Simulation summary

- half-Heusler TiPtGe (F-43m), (110) surface, 10.6 Å film: GGA-PBE electron affinity 4.2 eV
- calcium thallium scandium nitride (CaTlScN2) (No. 160), (11-20) surface, t_film = 6.8 Å: rev-vdW-DF2 electron affinity 2.7 eV